Task: estimate the DFT-r2SCAN result for a Cl_O center in rhombohedral hexalithium uranate (space group #166) (1 out of 24).
Answer: substitution energy 1.90 eV

Task: estimate the MS1 result for a Re_Ti center (11-fold site) in omega-phase titanium (1 out of 36) (remark: doubtful: it includes the strain energy of another functional's geometry).
Answer: substitution energy -0.24 eV

Q: What does DFT-r2SCAN give for Si substituting for Al (site 4 of 4) in Ta2NbAl9 (space group I4/mmm) (1 in 36)?
A: The substitution energy is 0.51 eV.

Task: estimate the DFT-HSE06 result for a Te_Bi center in rhombohedral Cs2Rb2HgBi2 (space group #166) (1 out of 8).
Answer: substitution energy -0.70 eV